Calculated properties

[PBEsol] cubic Dy3PbB(210) surface (#221): E_surf = 1.44 J m⁻²
[r2SCAN] orthorhombic osmium diantimonide (OsSb2) (#58), (010)-oriented surface: E_surf = 1.34 J m⁻²
[r2SCAN] trigonal bismuth pyrotitanate (Bi2Ti2O7) (#145), (01-11)-oriented surface: E_surf = 0.87 J m⁻²
[r²SCAN+rVV10] trigonal Sb2Te(02-21) surface (#164): E_surf = 0.35 J m⁻²
[r2SCAN] orthorhombic indium titanate (In2TiO5) (#62), (013)-oriented surface: E_surf = 1.09 J m⁻²
[r2SCAN] Co3Ni (Pm-3m), (111) surface: E_surf = 2.31 J m⁻²
[r2SCAN] hexagonal BiIn2GaO5(20-21) surface (#187): E_surf = 1.02 J m⁻²
[r2SCAN] tetragonal AgMgBeAlTe4(121) surface (#82): E_surf = 0.44 J m⁻²
[r2SCAN] tetragonal KBa2PbTi2Nb2O12(102) surface (#115): E_surf = 0.99 J m⁻²
[r2SCAN] tetragonal Ga4SiSe4(110) surface (#82): E_surf = 0.45 J m⁻²
[r2SCAN] hexagonal SrHgZn4(20-21) surface (#187): E_surf = 0.80 J m⁻²
[PBEsol] LiY2AlB8 (Amm2), (102) surface: E_surf = 2.16 J m⁻²
[r2SCAN] monoclinic Ag2SiTe3(101) surface (#9): E_surf = 0.27 J m⁻²
[r2SCAN] orthorhombic DyGaSn(130) surface (#63): E_surf = 0.67 J m⁻²
[r2SCAN] monoclinic RbIrNbO6(11-1) surface (#3) (remark: perhaps lowered by a distortion): E_surf = 0.70 J m⁻²
[r2SCAN] hexagonal YZrPd6(20-21) surface (#194): E_surf = 1.81 J m⁻²
[r2SCAN] trigonal Ti10Ta5C12(2-1-14) surface (#157): E_surf = 2.29 J m⁻²
[r2SCAN] orthorhombic CaGeN2(010) surface (#29): E_surf = 0.92 J m⁻²
[r²SCAN+rVV10] monoclinic CsSrAsSe4(010) surface (#4): E_surf = 0.30 J m⁻²
[r2SCAN] monoclinic ordered BeSiAs1.5P0.5(001) surface (#5): E_surf = 1.09 J m⁻²
[r²SCAN+rVV10] HfGeSe3 (Pnma), (102) surface: E_surf = 0.22 J m⁻²
[r2SCAN] MgCo2O4 (P4122), (110) surface: E_surf = 1.49 J m⁻²
[r2SCAN] tetragonal BaMn2Ge2(001) surface (#139): E_surf = 0.83 J m⁻²
[r2SCAN] pyrochlore TlTaO3(111) surface: E_surf = 0.91 J m⁻²
[r²SCAN+rVV10] GeSiSe4 (I-4), (001) surface: E_surf = 0.59 J m⁻²
[r2SCAN] tetragonal MoTc2Si(110) surface (#131): E_surf = 2.38 J m⁻²
[r2SCAN] wurtzite MgS (P63mc), (11-20) surface: E_surf = 0.65 J m⁻²
[r2SCAN] Cu2S (P43212), (101) surface (remark: may be polar): E_surf = 0.49 J m⁻²
[r2SCAN] Cu2GaAlSe4 (I-4), (101) surface: E_surf = 0.45 J m⁻²
[r2SCAN] triclinic ZnHf2Zr3Ta2O16(-211) surface (#1): E_surf = 1.26 J m⁻²
[r²SCAN+U] spinel nickel orthogermanate(310) surface: E_surf = 1.85 J m⁻²
[r2SCAN] orthorhombic Nb2CH2(111) surface (#43): E_surf = 1.94 J m⁻²